DFT results

A C atom (in C9H17HfN2O3; bonded to H, 2 C and Hf; one of 5 alike) of the adsorbed product of the step O-Hf(C5H5)(NMe2)2* + O3 → O-Hf(C5H5)(NMe2)(NMeCH2-OOOH)* (earlier: HfCp(NMe2)3 binds at O-H and loses NMe2 as HNMe2) on SiO₂(101) (α-cristobalite, single SiOH: 4.9 nm⁻²) (surface coverage 0.61 nm⁻²) was studied in PBEsol ΔSCF on r2SCAN+rVV10 geometries (remark: not checked against measurements; the product may have lower forms), where its C 1s binding energy shift relative to C bonded to H, 2 C and Hf in gas-phase HfCp(NMe2)3 equals 0.30 eV.
Within HSE06 ΔSCF on r2SCAN+rVV10 geometries, a C atom (bonded to 3 H and S) of intact adsorbed MeSH on clean monoclinic HfO₂(1̄11) slab (surface coverage 0.76 nm⁻²) (remark: not checked against measurements; at best metastable, as a reacted form is lower) is found to have a core-level C 1s binding-energy shift (relative to C bonded to 3 H and S in gaseous MeSH) of -0.60 eV.